DFT results

crystal & symmetry & method & result & experiment \\
\hline
AlO8S2Tl & P-3m1 & r2SCAN & effective mass of holes in the a–b plane 2.6 m_e; m*h,∥c 5.2 m_e & - \\
AuHgRbS2 & P2/c & r²SCAN+rVV10 & hole effective mass along the b axis 0.66 m_e; hole effective mass mh* at 4° from the (100) normal 0.76 m_e; valence-band hole effective mass at an angle of 4° to c 1.4 m_e & - \\
Br3GeK & P21/m & r²SCAN+rVV10 & m* of holes at 2° from the a-axis 1.6 m_e; hole effective mass along the b axis 2.4 m_e; effective mass of holes at 2° to the ab-plane normal 17 m_e & - \\
C9H12N4S & P-1 & r²SCAN+rVV10 & valence-band hole effective mass at an angle of 3° to c 9.1 m_e & - \\
Ga2Te3 & Cc & r²SCAN+rVV10 & effective mass of holes at 8° to the ab-plane normal 0.17 m_e; hole effective mass along the b axis 0.92 m_e; m* of holes at 8° from the a-axis 2.3 m_e & Ga2Te3 (α, cubic, F-43m): hole mass 0.23 m_e \\
Br3H4MnN & P63 & r²SCAN+U+rVV10 & effective mass of holes in the a–b plane 2.9 m_e; m*h,∥c 21 m_e & - \\
Co3FeO8 & Cc & r²SCAN+U & m* of holes at 15° from the a-axis 4.8 m_e; effective mass of holes at 15° to the ab-plane normal 7.8 m_e; hole effective mass along the b axis 14 m_e & - \\
LiAg2UCl8 & P2/m & r²SCAN+rVV10 & hole effective mass mh* at 13° to the [101] axis 5.5 m_e; hole effective mass along the b axis 7.2 m_e; hole effective mass mh* at 10° to the [10−1] axis 32 m_e & - \\
CmSiS3 & P21/c & r2SCAN & hole effective mass mh* at 23° from the (100) normal 0.72 m_e; hole effective mass mh* at 2° to the [10−1] axis 1.6 m_e; hole effective mass along the b axis 2.5 m_e & - \\
CoKSe3V & P21/m & r2SCAN & hole effective mass along the b axis 1.5 m_e; m* of holes at 10° from the a-axis 23 m_e & - \\
Ag2Cl8Cs3Sc & P-3m1 & r²SCAN+rVV10 & effective mass of holes in the a–b plane 11 m_e; m*h,∥c 7.8 m_e & - \\
GeLa2N5Nb & Cmc21 & r2SCAN & hole effective mass along the b axis 0.89 m_e; hole effective mass along the a axis 1.9 m_e; m*h,∥c 3.3 m_e & - \\
CsNp3O9 & P6/mmm & r2SCAN & effective mass of holes in the a–b plane 16 m_e; m*h,∥c 25 m_e & - \\
AuS3ScSn & Cmcm & r2SCAN & hole effective mass along the b axis 0.20 m_e; hole effective mass along the a axis 0.62 m_e; m*h,∥c 2.6 m_e & - \\
RaFeIO6 & P312 & r2SCAN & effective mass of holes in the a–b plane 10 m_e; m*h,∥c 20 m_e & - \\
HgP2 & P21/c & r2SCAN & m*h,∥c 0.10 m_e; effective mass of holes normal to the (100) plane 0.89 m_e; hole effective mass along the b axis 3.3 m_e & - \\
Fr2NaAl3F12 & R-3m & r2SCAN & effective mass of holes in the a–b plane 15 m_e; m*h,∥c 34 m_e & - \\
Cs3H2I & P-3m1 & r²SCAN+rVV10 & effective mass of holes in the a–b plane 1.5 m_e; m*h,∥c 3.1 m_e & - \\
CuF8K2 & C2/m & r2SCAN & hole effective mass along the b axis 16 m_e & - \\
PoS & P1 & r²SCAN+rVV10 & hole effective mass mh* at 12° to the [10−1] axis 0.15 m_e; m* of holes at 26° from the a-axis 0.41 m_e; effective mass of holes at 12° to the ac-plane normal 1.4 m_e & - \\
PaS4Y & C2/m & r²SCAN+rVV10 & effective mass of holes at 3° to the ab-plane normal 0.55 m_e; hole effective mass along the b axis 0.87 m_e; m* of holes at 3° from the a-axis 2.6 m_e & - \\
SnSr3Te4 & P4/mmm & r²SCAN+rVV10 & effective mass of holes in the a–b plane 0.11 m_e & - \\
CuMgScSe3 & P21/m & r2SCAN & hole effective mass along the b axis 0.26 m_e; m* of holes at 2° from the a-axis 2.5 m_e; effective mass of holes at 2° to the ab-plane normal 45 m_e & - \\
CsF6FeRb & I-4m2 & r²SCAN+U & effective mass of holes in the a–b plane 8.9 m_e & - \\
triclinic La2O9W2 & - & r2SCAN & valence-band hole effective mass at an angle of 15° to c 1.8 m_e; hole effective mass mh* at 15° from the (100) normal 4.5 m_e; effective mass of holes at 3° to the ac-plane normal 26 m_e & - \\
AuLaO3 & Pbcm & r2SCAN & hole effective mass along the b axis 1.1 m_e; m*h,∥c 1.5 m_e; hole effective mass along the a axis 19 m_e & - \\
Ba2CaCo2O6 & R-3m & r²SCAN+U & effective mass of holes in the a–b plane 1.5 m_e & - \\
CrSb2F12 & P-1 & r²SCAN+U+rVV10 & hole effective mass mh* at 14° from the (100) normal 12 m_e; effective mass of holes at 13° to the b-axis 25 m_e & - \\
GeSe3TeZr & Cmc21 & r²SCAN+rVV10 & m*h,∥c 0.26 m_e; hole effective mass along the a axis 0.76 m_e; hole effective mass along the b axis 1.2 m_e & - \\
Au2BaSe4Si & I222 & r²SCAN+rVV10 & hole effective mass along the b axis 0.25 m_e; m*h,∥c 0.41 m_e; hole effective mass along the a axis 1.6 m_e & - \\
Ba3Cr2O8 & C2 & r²SCAN+U & m* of holes at 5° from the a-axis 4.8 m_e; hole effective mass along the b axis 8.0 m_e; effective mass of holes at 5° to the ab-plane normal 13 m_e & - \\
Ca2MgMoO6 & P21/c & r2SCAN & hole effective mass mh* at 4° from the (100) normal 6.5 m_e; valence-band hole effective mass at an angle of 4° to c 16 m_e; hole effective mass along the b axis 21 m_e & - \\